{"compound": "Rh₂O₃(II)", "system": "temperature: 300, grain: 20, mass of: Rh, mass: 40.0", "method": "Boltzmann equation in r²SCAN, with Rh's mass set to 40", "orientationally averaged lattice thermal conductivity κ_lat with boundary scattering in 20 nm grains and the mass of one element changed (r²SCAN-BTE, T = 300 K) [W/m·K]": 14.34}
{"compound": "CuAlTe2", "space_group": "I-42d", "system": "temperature: 300, grain: 20, mass of: Al, mass: 69.7", "method": "Boltzmann equation in r²SCAN, with Al's mass set to 69.7", "orientationally averaged lattice thermal conductivity κ_lat with boundary scattering in 20 nm grains and the mass of one element changed (r²SCAN-BTE, T = 300 K) [W/m·K]": 2.23}
{"compound": "chalcopyrite MgSnAs₂", "system": "temperature: 300, grain: 20, mass of: As, mass: 121.8", "method": "Boltzmann equation in r²SCAN+rVV10, with As's mass set to 121.8", "orientationally averaged lattice thermal conductivity κ_lat with boundary scattering in 20 nm grains and the mass of one element changed (r²SCAN-BTE, T = 300 K) [W/m·K]": 2.11}
{"compound": "tetragonal Ba3 Hf2 O7", "space_group": "I4/mmm, tetragonal", "system": "temperature: 300, grain: 20, mass of: Hf, mass: 91.2", "method": "Boltzmann equation in r²SCAN, with Hf's mass set to 91.2", "orientationally averaged lattice thermal conductivity κ_lat with boundary scattering in 20 nm grains and the mass of one element changed (r²SCAN-BTE, T = 300 K) [W/m·K]": 2.46}
{"compound": "orthorhombic As1 Ga1 Mg2 N4", "space_group": "Pmn2₁, orthorhombic", "system": "temperature: 300, grain: 20, mass of: As, mass: 31.0", "method": "Boltzmann equation in r²SCAN, with As's mass set to 31", "orientationally averaged lattice thermal conductivity κ_lat with boundary scattering in 20 nm grains and the mass of one element changed (r²SCAN-BTE, T = 300 K) [W/m·K]": 8.41}
{"compound": "orthorhombic Ga2 Mg1 N4 Si1", "space_group": "Pmn2₁, orthorhombic", "system": "temperature: 300, grain: 20, mass of: Ga, mass: 26.0", "method": "Boltzmann equation in r²SCAN, with Ga's mass set to 26", "orientationally averaged lattice thermal conductivity κ_lat with boundary scattering in 20 nm grains and the mass of one element changed (r²SCAN-BTE, T = 300 K) [W/m·K]": 14.40}
{"compound": "CaGaGeH", "space_group": "P3m1", "system": "temperature: 300, grain: 20, mass of: Ca, mass: 87.6", "method": "Boltzmann equation in r²SCAN+rVV10, with Ca's mass set to 87.6", "orientationally averaged lattice thermal conductivity κ_lat with boundary scattering in 20 nm grains and the mass of one element changed (r²SCAN-BTE, T = 300 K) [W/m·K]": 3.27}
{"compound": "orthorhombic Ga1 Ge1 I1", "space_group": "Cmcm, orthorhombic", "system": "temperature: 300, grain: 20, mass of: I, mass: 300.0", "method": "Boltzmann equation in r²SCAN+rVV10, with I's mass set to 300", "orientationally averaged lattice thermal conductivity κ_lat with boundary scattering in 20 nm grains and the mass of one element changed (r²SCAN-BTE, T = 300 K) [W/m·K]": 2.10}
{"compound": "PtSi3P2", "space_group": "P1", "system": "temperature: 300, grain: 20, mass of: Pt, mass: 28.1", "method": "Boltzmann equation in r²SCAN, with Pt's mass set to 28.1", "orientationally averaged lattice thermal conductivity κ_lat with boundary scattering in 20 nm grains and the mass of one element changed (r²SCAN-BTE, T = 300 K) [W/m·K]": 7.21}
{"compound": "CuCd2GaS4", "space_group": "I-42m", "system": "temperature: 300, grain: 20, mass of: Ga, mass: 114.8", "method": "Boltzmann equation in r²SCAN, with Ga's mass set to 114.8", "orientationally averaged lattice thermal conductivity κ_lat with boundary scattering in 20 nm grains and the mass of one element changed (r²SCAN-BTE, T = 300 K) [W/m·K]": 1.47}
{"compound": "orthorhombic Cd1 Mg2 Se5 Zn2", "space_group": "Imm2, orthorhombic", "system": "temperature: 300, grain: 20, mass of: Mg, mass: 112.4", "method": "Boltzmann equation in r²SCAN, with Mg's mass set to 112.4", "orientationally averaged lattice thermal conductivity κ_lat with boundary scattering in 20 nm grains and the mass of one element changed (r²SCAN-BTE, T = 300 K) [W/m·K]": 1.91}
{"compound": "tetragonal As4 Ga4 Hg1 S1", "space_group": "I4̄, tetragonal", "system": "temperature: 300, grain: 20, mass of: Hg, mass: 69.7", "method": "Boltzmann equation in r²SCAN+rVV10, with Hg's mass set to 69.7", "orientationally averaged lattice thermal conductivity κ_lat with boundary scattering in 20 nm grains and the mass of one element changed (r²SCAN-BTE, T = 300 K) [W/m·K]": 1.52}
{"compound": "stannite-type Ag₂ZnSnS₄", "system": "temperature: 300, grain: 20, mass of: Ag, mass: 63.5", "method": "Boltzmann equation in r²SCAN, with Ag's mass set to 63.5", "orientationally averaged lattice thermal conductivity κ_lat with boundary scattering in 20 nm grains and the mass of one element changed (r²SCAN-BTE, T = 300 K) [W/m·K]": 0.87}
{"compound": "monoclinic Hf3 O8 Sn1", "space_group": "P2, monoclinic", "system": "temperature: 300, grain: 20, mass of: Hf, mass: 47.9", "method": "Boltzmann equation in r²SCAN, with Hf's mass set to 47.9", "orientationally averaged lattice thermal conductivity κ_lat with boundary scattering in 20 nm grains and the mass of one element changed (r²SCAN-BTE, T = 300 K) [W/m·K]": 4.85}
{"compound": "trigonal Al1 Ge1 O3", "space_group": "P3̄1m, trigonal", "system": "temperature: 300, grain: 20, mass of: Al, mass: 69.7", "method": "Boltzmann equation in r²SCAN, with Al's mass set to 69.7", "orientationally averaged lattice thermal conductivity κ_lat with boundary scattering in 20 nm grains and the mass of one element changed (r²SCAN-BTE, T = 300 K) [W/m·K]": 6.47}
{"compound": "tetragonal Be1 Hg1 Te2", "space_group": "I4̄2d, tetragonal", "system": "temperature: 300, grain: 20, mass of: Hg, mass: 24.3", "method": "Boltzmann equation in r²SCAN, with Hg's mass set to 24.3", "orientationally averaged lattice thermal conductivity κ_lat with boundary scattering in 20 nm grains and the mass of one element changed (r²SCAN-BTE, T = 300 K) [W/m·K]": 1.68}